DFT results

At the transition-state theory on r2SCAN+rVV10 level, triethylaluminium adsorbed on a full inhibitor layer of aniline (bound by aniline → C6H6N* + ½ H2; 5.4 per nm²), less one molecule per cell, on bare Cu(111) slab (at a gas pressure of 10 Pa, in a 1.48 nm² simulation cell) (remark: not checked against measurements; with estimated vibrations) shows a log₁₀ of the equilibrium fractional surface coverage of the undissociated molecule at 250 °C, reactions excluded of -7.3.
According to transition-state theory on r2SCAN+rVV10, H2 adsorbed on amorphous Al2O3 with 7.2 OH per nm², carrying the product of O-H* + MoOF4 → O-MoOF3* + HF (1.11 nm² cell, gas at 10 Pa) (remark: not checked against measurements; one patch of a glass that a learned potential made; the slab has a lower form) has a log₁₀ of the equilibrium fractional surface coverage of the undissociated molecule at 250 °C, reactions excluded of -7.9.
According to transition-state theory on r2SCAN+rVV10, H2 adsorbed on amorphous MoO3 with 4.1 OH per nm² (a model of molybdenum's native oxide), carrying the product of Ru(PhEt)(Et-chd) → Ru(PhEt)* + Et-chd (at a gas pressure of 10 Pa, in a 1.46 nm² simulation cell) (remark: not checked against measurements; a structure isn't fully relaxed; includes a rearrangement of the surface; its electronic state is in doubt; one patch of a glass that a learned potential made; the precursor's own reaction is doubtful) has a log₁₀ of the equilibrium fractional surface coverage of the undissociated molecule at 250 °C, reactions excluded of -9.4.
At the transition-state theory on r2SCAN+rVV10 level, tetrakis(dimethylamido)hafnium adsorbed on a full inhibitor layer of octylphosphonic acid (bound by OctPO3H2 → PC8H18O3* + ½ H2; 5.7 per nm²) on bare Ru(0001) slab (at a gas pressure of 10 Pa, in a 1.57 nm² simulation cell) (remark: not checked against measurements; with estimated vibrations) shows a log₁₀ of the equilibrium fractional surface coverage of the undissociated molecule at 250 °C, reactions excluded of -10.6.
According to transition-state theory on optB88-vdW//r2SCAN+rVV10, hydridodimethylaluminium adsorbed on a full inhibitor layer of (dimethylamino)trimethylsilane (bound by SiMe3(NMe2) + H* → SiC3H9* + C2H7N; 2.8 per nm²) on OH-terminated amorphous SiO2 (4.1 OH nm⁻²) (at a gas pressure of 10 Pa, in a 1.45 nm² simulation cell) (remark: not checked against measurements; one patch of a glass that a learned potential made; the slab has a lower form; with estimated vibrations) has a log₁₀ of the equilibrium fractional surface coverage of the undissociated molecule at 250 °C, reactions excluded of -7.9.
At the transition-state theory on optB88-vdW//r2SCAN+rVV10 level, Mo(CO)6 adsorbed on a full inhibitor layer of octylphosphonic acid (bound by OctPO3H2 → PC8H18O3* + ½ H2; 5.9 per nm²) on bare Mo(110) slab (at a gas pressure of 10 Pa, in a 1.54 nm² simulation cell) (remark: not checked against measurements; with estimated vibrations) shows a log₁₀ of the equilibrium fractional surface coverage of the undissociated molecule at 250 °C, reactions excluded of -8.7.
At the transition-state theory on rev-vdW-DF2//r2SCAN+rVV10 level, tris(cyclopentadienyl)lanthanum adsorbed on bare TiN(100) (1.16 nm² cell, gas at 10 Pa) (remark: not checked against measurements) shows a log₁₀ of the equilibrium fractional surface coverage of the undissociated molecule at 250 °C, reactions excluded of -5.6.
According to transition-state theory on rev-vdW-DF2//r2SCAN+rVV10, tetrakis(dimethylamido)hafnium adsorbed on a full inhibitor layer of phenol (bound by phenol → C6H5O* + H*; 1.7 per nm²) on amorphous Si3N4, surface groups: 4.3 NH2/nm² + 4.3 NH/nm² (at a gas pressure of 10 Pa, in a 1.16 nm² simulation cell) (remark: not checked against measurements; one patch of a glass that a learned potential made; the slab has a lower form; with estimated vibrations) has a log₁₀ of the equilibrium fractional surface coverage of the undissociated molecule at 250 °C, reactions excluded of -6.6.
According to transition-state theory on ωB97M-V//r2SCAN+rVV10, tricarbonyl(trimethylenemethane)ruthenium adsorbed on a full inhibitor layer of butanethiol (bound by BuSH → C4H9S* + H*; 0.8 per nm²) on amorphous HfO2 with no terminating surface groups (at a gas pressure of 10 Pa, in a 1.19 nm² simulation cell) (remark: not checked against measurements; one patch of a glass that a learned potential made; with estimated vibrations) has a log₁₀ of the equilibrium fractional surface coverage of the undissociated molecule at 250 °C, reactions excluded of -1.8.
At the transition-state theory on rev-vdW-DF2//r2SCAN+rVV10 level, bis(tert-butylimido)bis(dimethylamido)molybdenum adsorbed on a full inhibitor layer of butanethiol (bound by BuSH → C4H9S* + ½ H2; 6.1 per nm²), less one molecule per cell, on bare W(110) slab (at a gas pressure of 10 Pa, in a 1.48 nm² simulation cell) (remark: not checked against measurements; the reference layer relaxed to a lower form; with estimated vibrations) shows a log₁₀ of the equilibrium fractional surface coverage of the undissociated molecule at 250 °C, reactions excluded of -10.2.
At the transition-state theory on r2SCAN+rVV10 level, (1,3-cyclohexadiene)(p-cymene)ruthenium adsorbed on bare Co(0001) slab (at a gas pressure of 10 Pa, in a 1.47 nm² simulation cell) (remark: a lower, reacted state exists) shows a log₁₀ of the equilibrium fractional surface coverage of the undissociated molecule at 250 °C, reactions excluded of -0.3.
At the transition-state theory on optB88-vdW//r2SCAN+rVV10 level, H2 adsorbed on amorphous TiO2 (4.1 OH per nm²) after chemisorption of MoO2(acac)2 as O-MoO2(acac)* at O-H* sites with release of acetylacetone (Hacac) (at a gas pressure of 10 Pa, in a 1.46 nm² simulation cell) (remark: not checked against measurements; one patch of a glass that a learned potential made; the precursor's own reaction is doubtful) shows a log₁₀ of the equilibrium fractional surface coverage of the undissociated molecule at 250 °C, reactions excluded of -8.1.
According to transition-state theory on optB88-vdW//r2SCAN+rVV10, tetrakis(ethylmethylamido)hafnium adsorbed on Si(100)-2×1:Cl, with a single Cl on every dimer atom (at a gas pressure of 10 Pa, in a 1.18 nm² simulation cell) (remark: not checked against measurements; an electron probably moves on adsorption; crowded by its periodic images) has a log₁₀ of the equilibrium fractional surface coverage of the undissociated molecule at 250 °C, reactions excluded of -6.2.
According to transition-state theory on optB88-vdW//r2SCAN+rVV10, MoO2Cl2 adsorbed on a full inhibitor layer of aniline (bound by aniline → C6H6N* + ½ H2; 3.9 per nm²), less one molecule per cell, on pristine cubic TaN(100), distorted (at a gas pressure of 10 Pa, in a 1.54 nm² simulation cell) (remark: not checked against measurements; its electronic state is in doubt; the ideal slab's distortion is peculiar to this cell; with estimated vibrations) has a log₁₀ of the equilibrium fractional surface coverage of the undissociated molecule at 400 °C, reactions excluded of 0.0.
At the transition-state theory on r2SCAN+rVV10 level, tetrakis(dimethylamido)zirconium adsorbed on a full inhibitor layer of butanethiol (bound by BuSH + OH* → C4H9S* + H2O; 3.0 per nm²), less one molecule per cell, on hydroxylated monoclinic ZrO2(-111), with 4.5 bridging OH per nm² (1.33 nm² cell, gas at 10 Pa) (remark: not checked against measurements; it binds more strongly between the inhibitors; with estimated vibrations) shows a log₁₀ of the equilibrium fractional surface coverage of the undissociated molecule at 250 °C, reactions excluded of -7.0.